Compound & Symmetry & Case & Functional & net spin moment change of the simulation cell after inserting one fluorine atom [μ_B] \\
\hline
C4 Nb4 Ta1 & I4/m & interstitial F atom & PBEsol & 0.00 \\
Mo1 Zn7 & Fm-3m & interstitial F atom & revTPSS & 0.00 \\
N5 Ti4 & I4/m & interstitial F atom & r²SCAN & 0.00 \\